First-principles data

Y3SnC (space group Pm-3m), r2SCAN structure by LAK -> Sharvin conductance per unit area through the (001) plane 0.351 ×10¹⁵ S/m², Sharvin conductance per unit area through the (110) plane 0.317 ×10¹⁵ S/m², Sharvin conductance per unit area through the (111) plane 0.313 ×10¹⁵ S/m²
orthorhombic SrZnSb₂ (space group Pnma, No. 62), r2SCAN-relaxed structure, b < c < a by r2SCAN + spin-orbit coupling (remark: without dispersion, so weakly bound layers or chains may lie too far apart; its Fermi surface is small, so slight doping could change this greatly) -> Sharvin conductance per unit area through the (001) plane 0.0153 ×10¹⁵ S/m², Sharvin conductance per unit area through the (100) plane 0.0162 ×10¹⁵ S/m², Sharvin conductance per unit area through the (010) plane 0.0165 ×10¹⁵ S/m², Sharvin conductance per unit area through the (110) plane 0.0165 ×10¹⁵ S/m², Sharvin conductance per unit area through the (101) plane 0.0153 ×10¹⁵ S/m², Sharvin conductance per unit area through the (011) plane 0.0149 ×10¹⁵ S/m²